{"formula": "NH2NH on CO-precovered Ir(111) (7.8 CO/nm²)", "case": "surface cell area 1.03 nm²", "xc": "rev-vdW-DF2", "remark": "the layer rearranges into a higher form than its reference, and a lower one may exist", "shortest bond from adsorbate N to surface Ir [Å]": 2.12, "N-H bond length within the adsorbate [Å]": 1.03, "N-N bond length within the adsorbate [Å]": 1.45}